HSE06 gives tetragonal ordered Hf0.5Ti0.5Zr2In2 [P4/m, #83] a net spin moment of 0.42 μ_B/atom.

PBEsol+U gives tetragonal HoPo (holmium polonide) [I4/mmm, #139] a net spin moment of 0.00 μ_B/atom.

PBEsol predicts that Ta5Fe [Cmmm] has a net spin moment of 0.02 μ_B/atom.

r²SCAN predicts that PbSb2O6-type nickel antimonate has a net spin moment of 0.22 μ_B/atom.

PBEsol predicts that Mn5CoIn6 [Immm] has a net spin moment of 1.23 μ_B/atom.

HSE06 gives tetragonal Au9MnNb2 [P4/mmm, #123] a net spin moment of 0.83 μ_B/atom.

HISS gives tetragonal Fe2MgB2 [I4/mmm, #139] a net spin moment of 0.00 μ_B/atom.

AM05 gives VMnPd6 [P4/mmm] (at 10 GPa) a net spin moment of 0.58 μ_B/atom.

When Fe (fcc, Fm-3m) is measured, the saturation moment per atom is 2.5 μB (film, metastable fcc, epitaxial, high-spin, lattice constant 3.65 A). PBEsol predicts that fcc iron (-1.5% uniaxial strain along [110]) has a net spin moment of 0.36 μ_B/atom.

PBEsol+SOC predicts that tetragonal NiBa2As2 [I4/mmm, #139] has a net spin moment of 0.22 μ_B/atom.

HSE06 gives K2NaUBr6 [Fm-3m] a net spin moment of 0.30 μ_B/atom.

LDA predicts that cubic PuB12 (plutonium dodecaboride) [Fm-3m, #225] has a net spin moment of 0.32 μ_B/atom.